Calculated properties

Formula & Symmetry & Theory & Theoretical band-gap energy [eV] \\
\hline
ZnFeGaSe4 & I-4, tetragonal & r²SCAN & 0.79 \\